Calculations on SnCa₁₇Sr₉O₂₇ (R3m) with r²SCAN yield a net magnetic moment μ of 0.00 μ_B/atom. Calculations on Ru₂CaGe₂ (I4/mmm) with r²SCAN yield a net magnetic moment μ of 0.00 μ_B/atom. With r²SCAN+rVV10, we obtain for InSbS₃ (Pnma) a donor level depth E_C − E_D (hydrogenic model) of 18.9 meV, a hydrogenic donor radius of 14.7 Å and an effective static dielectric constant seen by a point charge of 25.4. Calculations on SbN (Cmc2₁) (non-spin-polarized) with r²SCAN+rVV10 yield a ρ of 6.13 g/cm³ and an E_coh per atom of 3.49 eV/atom. With r²SCAN0, we obtain for Ba11Sr4PdO16 (I4/mmm) a mean atomic volume of 19.4 Å³/atom. Calculations on AgLaOS (P4/nmm) with HSE yield a calculated bandgap of 2.41 eV. Calculations on BeHg₂Te₃ (Cc) (carriers: holes) with HSE06 with spin-orbit coupling where it matters, averaged at 300 K, over all directions yield an average effective mass of holes with the HSE06 hybrid functional of 0.43 m0. Calculations on a neutral O vacancy in delafossite CuGaO2 (R-3m) (O-rich) with HSE yield an energy of formation of 4.78 eV.